formula & space group & theory & result \\
\hline
V$_4$Fe$_5$Al & P4/mmm & DFT-r2SCAN & Bader volume averaged over V sites 10.3 Å³; Bader volume averaged over Fe sites 14.9 Å³; Bader volume averaged over Al sites 7.1 Å³ \\
Zr$_2$Rh$_{12}$P$_7$ & P$\bar{3}$ & DFT-r2SCAN & Bader volume averaged over Zr sites 13.4 Å³; Bader volume averaged over Rh sites 15.0 Å³; Bader volume averaged over P sites 12.8 Å³ \\
La$_5$Zn$_5$Ga$_2$ & C2/m & DFT-r2SCAN & Bader volume averaged over La sites 25.9 Å³; Bader volume averaged over Zn sites 25.7 Å³; Bader volume averaged over Ga sites 24.6 Å³ \\
CuCo5Sc2B2 & P4/mbm & DFT-r2SCAN & Bader volume averaged over Sc sites 9.4 Å³; Bader volume averaged over Co sites 12.3 Å³; Bader volume averaged over Cu sites 12.8 Å³; Bader volume averaged over B sites 8.4 Å³ \\
TlPuS$_2$ & R$\bar{3}$m & r2SCAN+rVV10 & Bader volume averaged over Tl sites 30.3 Å³; Bader volume averaged over Pu sites 20.6 Å³; Bader volume averaged over S sites 28.4 Å³ \\
Sc$_2$ZrGa$_9$ & P4/mmm & DFT-r2SCAN & Bader volume averaged over Sc sites 11.2 Å³; Bader volume averaged over Zr sites 15.0 Å³; Bader volume averaged over Ga sites 18.4 Å³ \\
CsNiH$_3$ & P6$_3$/mmc & DFT-r2SCAN & Bader volume averaged over Cs sites 38.0 Å³; Bader volume averaged over Ni sites 12.7 Å³; Bader volume averaged over H sites 8.9 Å³ \\
Li$_2$SrSnO$_4$ & I$\bar{4}$2m & DFT-r2SCAN & Bader volume averaged over Li sites 3.3 Å³; Bader volume averaged over Sr sites 16.4 Å³; Bader volume averaged over Sn sites 12.5 Å³; Bader volume averaged over O sites 16.5 Å³ \\
Sc5Te6 & P-3m1 & r2SCAN+rVV10 & Bader volume averaged over Sc sites 12.2 Å³; Bader volume averaged over Te sites 39.7 Å³ \\
Mg$_4$SiTe$_6$ & Cc & r2SCAN+rVV10 & Bader volume averaged over Mg sites 7.8 Å³; Bader volume averaged over Si sites 14.4 Å³; Bader volume averaged over Te sites 50.5 Å³ \\
Hf$_2$Al$_6$Si & C2/m & DFT-r2SCAN & Bader volume averaged over Hf sites 16.0 Å³; Bader volume averaged over Al sites 16.5 Å³; Bader volume averaged over Si sites 20.8 Å³ \\
Cu2GeTe2 & C2/c & r2SCAN+rVV10 & Bader volume averaged over Cu sites 14.8 Å³; Bader volume averaged over Ge sites 19.5 Å³; Bader volume averaged over Te sites 34.8 Å³ \\
Ti3NSe3 & P21/m & DFT-r2SCAN & Bader volume averaged over Ti sites 9.6 Å³; Bader volume averaged over N sites 12.8 Å³; Bader volume averaged over Se sites 26.2 Å³ \\
V$_2$Pd$_8$As & Immm & DFT-r2SCAN & Bader volume averaged over V sites 10.3 Å³; Bader volume averaged over Pd sites 16.7 Å³; Bader volume averaged over As sites 13.5 Å³ \\
Li3Co3(PO4)4 & P1 & r2SCAN+U & Bader volume averaged over Li sites 2.9 Å³; Bader volume averaged over Co sites 8.5 Å³; Bader volume averaged over P sites 2.8 Å³; Bader volume averaged over O sites 15.3 Å³ \\
Ca$_2$Cu$_7$Zn$_3$ & P2/m & DFT-r2SCAN & Bader volume averaged over Ca sites 13.4 Å³; Bader volume averaged over Cu sites 15.6 Å³; Bader volume averaged over Zn sites 16.2 Å³ \\
Mg$_3$PdPt$_2$In$_3$ & P$\bar{6}$2m & DFT-r2SCAN & Bader volume averaged over Mg sites 6.2 Å³; Bader volume averaged over Pd sites 23.4 Å³; Bader volume averaged over Pt sites 30.7 Å³; Bader volume averaged over In sites 21.6 Å³ \\
Sc$_2$SnTe$_4$ & C2/m & r2SCAN+rVV10 & Bader volume averaged over Sc sites 11.9 Å³; Bader volume averaged over Sn sites 25.6 Å³; Bader volume averaged over Te sites 43.2 Å³ \\
BaRu$_2$Ge$_2$B & P4/mmm & DFT-r2SCAN & Bader volume averaged over Ba sites 25.4 Å³; Bader volume averaged over Ru sites 17.3 Å³; Bader volume averaged over Ge sites 20.8 Å³; Bader volume averaged over B sites 9.4 Å³ \\
Cs3IrBr7 & P4/mbm & r2SCAN+rVV10 & Bader volume averaged over Cs sites 39.1 Å³; Bader volume averaged over Ir sites 15.7 Å³; Bader volume averaged over Br sites 37.5 Å³ \\
Sr3Zn2Si3 & Cmcm & DFT-r2SCAN & Bader volume averaged over Sr sites 20.4 Å³; Bader volume averaged over Zn sites 21.7 Å³; Bader volume averaged over Si sites 31.5 Å³ \\
AgSbSeS & P4/mmm & DFT-r2SCAN & Bader volume averaged over Ag sites 18.7 Å³; Bader volume averaged over Sb sites 21.6 Å³; Bader volume averaged over Se sites 25.2 Å³; Bader volume averaged over S sites 23.1 Å³ \\
Cu$_2$ZrTeS$_2$ & C2/m & DFT-r2SCAN & Bader volume averaged over Cu sites 13.9 Å³; Bader volume averaged over Zr sites 13.7 Å³; Bader volume averaged over Te sites 33.8 Å³; Bader volume averaged over S sites 29.2 Å³ \\
Y3Pt12Sb & P4/mmm & DFT-r2SCAN & Bader volume averaged over Y sites 12.1 Å³; Bader volume averaged over Pt sites 18.4 Å³; Bader volume averaged over Sb sites 15.1 Å³ \\
SrV$_2$(P$_2$O$_7$)$_2$ & P$\bar{1}$ & r2SCAN+U & Bader volume averaged over Sr sites 18.2 Å³; Bader volume averaged over V sites 7.9 Å³; Bader volume averaged over P sites 2.8 Å³; Bader volume averaged over O sites 15.3 Å³ \\
TaNb$_2$In & P4/mmm & DFT-r2SCAN & Bader volume averaged over Ta sites 18.4 Å³; Bader volume averaged over Nb sites 17.6 Å³; Bader volume averaged over In sites 21.6 Å³ \\
Cs$_3$SbBr$_7$ & P4/mbm & r2SCAN+rVV10 & Bader volume averaged over Cs sites 40.7 Å³; Bader volume averaged over Sb sites 17.4 Å³; Bader volume averaged over Br sites 41.1 Å³ \\
NiPt3 & C2/m & DFT-r2SCAN & Bader volume averaged over Ni sites 10.2 Å³; Bader volume averaged over Pt sites 15.8 Å³ \\
CsAuS$_2$ & P4/mbm & r2SCAN+rVV10 & Bader volume averaged over Cs sites 33.3 Å³; Bader volume averaged over Au sites 24.0 Å³; Bader volume averaged over S sites 28.3 Å³ \\
TeSe & I4/m & r2SCAN+rVV10 & Bader volume averaged over Te sites 30.5 Å³; Bader volume averaged over Se sites 28.5 Å³ \\
Hf3Zr2Sn2 & C2/m & DFT-r2SCAN & Bader volume averaged over Hf sites 20.1 Å³; Bader volume averaged over Zr sites 18.9 Å³; Bader volume averaged over Sn sites 28.5 Å³ \\
CaZrFe$_4$Si$_4$ & P4/mmm & DFT-r2SCAN & Bader volume averaged over Ca sites 12.1 Å³; Bader volume averaged over Zr sites 14.3 Å³; Bader volume averaged over Fe sites 13.0 Å³; Bader volume averaged over Si sites 17.9 Å³ \\